DFT results

solid Y(C15H26NSi)(C4H14NSi2)2 (C15H26NSi has SMILES Cc1c(C)c(C)[c-]([Si](C)(C)N2CCCC2)c1C, C4H14NSi2 has SMILES C[SiH](C)[N-][SiH](C)C), molecular crystal, space group P21/c, Z = 4 in the primitive cell / rev-vdW-DF2 / average length of the Y–N bonds 2.386 Å / average length of the Y–C bonds 2.680 Å / closest approach of carbon and hydrogen atoms in different molecules 2.70 Å / shortest intermolecular H···H distance 2.19 Å / closest approach of silicon and hydrogen atoms in different molecules 3.33 Å